Calculated properties

* Sc9Hf8Co15 (space group Fm-3m, no. 225): r2SCAN compression modulus 121 GPa
* WOsSi (space group F-43m, no. 216): r2SCAN density 13.42 g/cm^3, energy relative to competing phases 72 meV per atom, cohesive energy 7.10 eV per atom, total density of states (TDOS) at E_F 0.07 per eV per atom
* GaIr2O6 (space group P42/mnm, no. 136), (1 0 0) face: r2SCAN surface energy 2.0 J/m^2
* NaAlSnP2 (space group R3m, no. 160): r2SCAN+rVV10 ΔE_f -0.5 eV per atom
* Cs2AgYF6 (space group Fm-3m, no. 225): HSE06 calculated min. direct gap 5.56 eV
* Ba32Ga12O (space group P-1, no. 2): r2SCAN+rVV10 magnetic moment per atom 0.1 μB/atom
* sulfur trioxide trimer (space group R3m, no. 160), (11-20) face: r2SCAN ionization potential 9.5 eV
* Cs3C8 (space group R-3m, no. 166): r2SCAN+rVV10 mean atomic volume 30 Å³/atom
* bismuth orthoborate (space group R-3c, no. 167): HSE06 with spin-orbit coupling calculated VBM–CBM gap 3.0 eV
* CuMg4O5 (space group C2/m, no. 12): r2SCAN+U ΔE_f -2.6 eV per atom
* BaTi8Sn7O24 (space group R3, no. 146): r2SCAN mean atomic volume 16 Å³/atom
* B2 ruthenium monosilicide: r2SCAN magnetic moment per atom 0.0 μB/atom